First-principles data

Fe13SnGe2 (space group P4/mmm, tetragonal) by DFT-PBEsol => volume 11.6 Å³ per atom
SrMg2AuGa (space group I4mm), (100) surface, 6.6 Å film by DFT-r2SCAN => work function 3.28 eV
Ru2Al3 (space group I4/mmm), Mo substituting for Ru, 1 in 10 by rVV10 (remark: doubtful: it includes the strain energy of another functional's geometry) => substitution energy 1.74 eV
beta-cobalt pyroarsenate (space group C2/m, monoclinic) by HISS => calculated band gap 4.95 eV
Mg3BN3 (magnesium boron nitride) (space group P4/mmm, tetragonal), Sc atom occupying a Mg lattice site (ScMg) (4-fold site), site fraction 1/24 by SevenNet-l3i5 (machine-learned potential) => substitution energy -2.24 eV
(11-20)-oriented HgSbP surface (space group P3m1, trigonal), 3.8 Å slab by DFT-r2SCAN => ionization potential 4.79 eV
SnGe2 (space group I-4m2, tetragonal) by DFT-r2SCAN => volume 26.8 Å³ per atom
YTaN2O (space group Pmc21), neutral O vacancy, 40-atom cell, from the pure elements by TM (remark: doubtful: it includes the strain energy of another functional's geometry) => defect formation energy 5.23 eV
(11-20)-oriented PdNiF6 surface (space group R-3, rhombohedral), 12.3 Å slab by DFT-r2SCAN => surface energy 0.85 J/m²
(010)-oriented LaCrS3 surface (space group Pnma, orthorhombic), 7.5 Å slab by DFT-HSE06 => surface energy 0.86 J/m²
(10-10)-oriented SmPdZn surface (space group P-62m, hexagonal), 6.2 Å slab by DFT-PBEsol => surface energy 1.15 J/m²
ZrNi2Si2 (space group I4/mmm, tetragonal) by r2SCAN+rVV10 => density of states within about 0.4 eV of the Fermi level 0.567 states/eV per atom
(100)-oriented SrMgPt2Sn surface (space group I-4m2, tetragonal), 4.3 Å slab by r2SCAN+D3(BJ)+SOC (remark: doubtful) => density of states within about 0.2 eV of the Fermi level 0.652 states/eV per atom
Cs3KNa2P3H3 (space group R3, rhombohedral) by mTASK => hole mass (harmonic mean over directions) 2.308 m_e
(110)-oriented NbPd surface (space group P4/mmm, tetragonal), 9.8 Å slab by DFT-r2SCAN => work function 4.15 eV
Nb2Al (space group I4/mcm, tetragonal), neutral vacancy on the Al sublattice (VAl), 24-atom supercell by HSEsol => density of states within about 0.4 eV of the Fermi level 0.589 states/eV per atom
AuAgSn4 (space group C2/m, monoclinic), Ga atom occupying a Sn lattice site (GaSn), site fraction 1/16 by DFT-r2SCAN => density of states within about 0.4 eV of the Fermi level 0.386 states/eV per atom
(101)-oriented CaSc4Ga5 surface (space group P4/mmm, tetragonal), 9.9 Å slab by DFT-r2SCAN => work function 3.51 eV
BaCuAlSi2 (space group I-4m2), (100) surface, 8.7 Å film by optB86b-vdW => work function 3.45 eV
(100)-oriented YFeSi surface (space group P4/nmm, tetragonal), 6.0 Å slab by AM05 => work function 2.83 eV
Ga3Al2P2Sb3 (space group R3m) by PET-OMat-S (machine-learned potential) (remark: without LO-TO splitting) => top optical phonon 408 cm⁻¹
SrAu2AgZn2 (space group P-3m1, trigonal), neutral Au interstitial (Au_i), 36-atom supercell by HISS => density of states within about 0.4 eV of the Fermi level 0.324 states/eV per atom
Mg3Cd2ZnSe6 (space group P3m1), neutral Mg vacancy (site 1 of 3), 48-atom cell by DFT-PBEsol (remark: doubtful: the moment doesn't fit the electron count, so bands are partly filled on this k-mesh) => net spin moment of the cell 1.555 μB, largest spin moment on one atom 0.294 μB
Mg2ScNbO6 (space group R3, rhombohedral), Hf atom occupying a Nb lattice site (HfNb), site fraction 1/4 by DFT-PBEsol => substitution energy 0.74 eV
MgGa2 (space group I4/mmm), (110) surface, 10.7 Å film by PBEsol+D3(BJ) => density of states within about 0.2 eV of the Fermi level 0.436 states/eV per atom
SrSbAsO6 (space group P312, trigonal) by SCAN+rVV10 => calculated band gap 3.82 eV
ordered Hf0.5Zr0.5Ge (space group R-3m, rhombohedral), neutral vacancy on the Hf sublattice (VHf), 52-atom supercell, elemental reference states by r2SCAN+D3(BJ)-ATM => defect formation energy 4.53 eV
Pb7S5Se2 (space group I4/mmm), neutral Pb-on-Se antisite, 28-atom cell, from the pure elements by PET-OMAD-S (machine-learned potential) => defect formation energy 1.88 eV
(001)-oriented FePt2Ni6 surface (space group C2/m, monoclinic), 14.4 Å slab by SevenNet-0 (machine-learned potential) => surface energy 1.60 J/m²
Ru4FeAl5 (space group P4/mmm, tetragonal) by DFT-HSE06 (remark: doubtful: it includes the strain energy of another functional's geometry) => energy of formation -0.70 eV per atom
(11-20)-oriented CdZn3Se3Te surface (space group P3m1, trigonal), 4.1 Å slab by DFT-PBEsol => electron affinity 3.31 eV
Mg2SeI2, Te atom occupying a Se lattice site (TeSe) in a sheet, site fraction 1/9 by vdW-DF3-opt1 => calculated widest gap near the Fermi level 2.517 eV, calculated gap between filled and empty levels 2.517 eV